DFT results

## Cr3SiP2 [Pnma], no spin
r²SCAN results
formation energy: -0.3 eV per atom

## MgMn$_{2}$Rh$_{2}$P$_{4}$ [Cmcm, orthorhombic]
r2SCAN+rVV10 results
formation energy: -0.6 eV per atom

## CaCeEuYBi2Au2O12 [P1]
r²SCAN results
formation energy: -2.1 eV per atom

## Ga$_{5}$Ge$_{2}$Bi [P2$_{1}$/c, monoclinic]
r²SCAN results
formation energy: 0.0 eV per atom